Calculated properties

compound & symmetry & functional & modulus of rigidity [GPa] & elastic modulus [GPa] & ν & density [g/cm3] & bulk modulus [GPa] & universal anisotropy factor AU \\
\hline
KZn4Sb3O12 & R3 & r2SCAN & 52.3 & 138 & 0.32 & 5.69 & 127 & 0.24 \\